Cs2AgRhF6 (Fm-3m) | SevenNet-l3i5 (machine-learned potential) (remark: without LO-TO splitting) | maximum zone-center phonon frequency (no LO-TO splitting): 434 cm⁻¹
LaPt₄ (I4/mmm) | LDA | D(E) averaged from about 0.4 eV below to about 0.4 eV above E_F: 1.037 states/eV per atom
CrGaF4 (C2/c), Zn substituting for Ga, 1 in 6 | r2SCAN | cell length a: 12.39 Å | b: 4.954 Å | c lattice constant: 5.425 Å | average nearest-neighbor distance at the 4-coordinate dopant site: 1.927 Å | per-atom volume change ΔV/V_0: 1.062 %
Hf4AlP (I422), (100) surface, 9.8 Å film | PBEsol | D(E) averaged from about 0.2 eV below to about 0.2 eV above E_F: 0.669 states/eV per atom
ScPd₅Si (P4/mmm), Pb at the Si position (Pb_Si), on 1 of 4 sublattice sites | r2SCAN | D(E) averaged from about 0.4 eV below to about 0.4 eV above E_F: 0.210 states/eV per atom
(110)-oriented CrAl surface (Imma), 8.6 Å slab | PBEsol (remark: doubtful) | surface energy: 2.53 J m⁻²
NbAu₂ (P6/mmm), Pt at the Au position (Pt_Au), x_Pt = 5.56% | GAM | D(E) averaged from about 0.4 eV below to about 0.4 eV above E_F: 0.364 states/eV per atom
Sc3Zn2In (P4/mmm) | PBEsol | ΔE_f: -0.43 eV per atom
(001)-oriented FeZn₂ surface (I4₁/amd), 21.8 Å slab | PBEsol | WF: 4.55 eV
Ni8Ge (I4/mmm), neutral H interstitial, 27-atom cell | r²SCAN+rVV10 | D(E) averaged from about 0.4 eV below to about 0.4 eV above E_F: 0.989 states/eV per atom | total spin moment per cell: 11.34 μ_B | maximum local spin moment: 0.601 μ_B
(101)-oriented PtAl₄Ge surface (P4/mmm), 10.3 Å slab | r2SCAN | mean NN distance: 2.504 Å | slab thickness d between the centres of the outermost atoms: 8.302 Å | min. internuclear distance: 2.420 Å
YZr₃N₄ (Pm3̄m), neutral C interstitial (Cᵢ), pure-element reservoirs, 32-atom supercell | LAK (remark: doubtful: it includes the strain energy of another functional's geometry) | defect formation energy: 4.26 eV
YZnIn₆ (P4/mmm), Pb at the In position (Pb_In) (site 1 of 2), on 1 of 24 sublattice sites | OFR2 | D(E) averaged from about 0.4 eV below to about 0.4 eV above E_F: 0.489 states/eV per atom
MnFe₂PtNi₁₂ (I4/mmm) | PBEsol | D(E) averaged from about 0.4 eV below to about 0.4 eV above E_F: 1.032 states/eV per atom | spin polarization near the Fermi level: -37.11 % | maximum local spin moment: 3.376 μ_B
(110)-oriented Y₂ZnAl surface (P4/mmm), 5.0 Å slab | r²SCAN+SOC | computed band-gap energy: 0.00 eV
Ca₃IrAl₃Si₂, slab cut parallel to the (101̄0) plane, thickness: approx. 12 Å, indexing: ordered cell, substitution: Sr for outermost Ca | BLYP | D(E) averaged from about 0.2 eV below to about 0.2 eV above E_F: 0.613 states/eV per atom
SrCu₃O₄ (Cmmm), neutral Sr-on-Cu antisite (Sr_Cu) (site 2 of 2), 32 atoms per supercell | r2SCAN (remark: doubtful) | average outward movement of the atoms coordinating the defect site: 0.139 Å | maximum host-atom displacement Δr_max: 0.339 Å
HfPd₅In₄ (P4/mmm), neutral In vacancy defect (Vac_In) (next to 6 In and 8 Pd), 40 atoms per supercell | r2SCAN | average outward movement of the atoms coordinating the defect site: -0.005 Å | maximum host-atom displacement Δr_max: 0.245 Å
Fr₂KRuF₆ (Fm3̄m), neutral Ru self-interstitial (Ruᵢ), 30 atoms per supercell | PBEsol | maximum host-atom displacement Δr_max: 0.520 Å
titanium trisulphide (Cmcm), nanosheet, 3-layer slab | HISS | electron effective mass m*: 0.55 m_e
(100)-oriented NbW₈ surface (I4/mmm), 19.0 Å slab | BEEF-vdW (remark: doubtful: it includes the strain energy of another functional's geometry) | surface energy: 4.18 J m⁻²
ZrAuZn₂, slab cut parallel to the (110) plane, t ≈ 9 Å, outermost Zn atoms replaced with Ag | r2SCAN | WF: 4.27 eV
Y2RhSi2, (100) film, about 13 Å thick (on the ordered crystal's own axes) | PBEsol | WF: 3.43 eV
(0001)-oriented Pd₂CuSn₄ surface (R3̄m), 9.0 Å slab | HSE06 | computed band-gap energy: 0.00 eV